DFT results

compound; symmetry; method; remark; formation energy referenced to the R3c phases of CdSnO3 and ZnSnO3 [meV atom⁻¹]
ZnCdSn2O6; R3; LDA; doubtful: it includes the strain energy of another functional's geometry; 13.18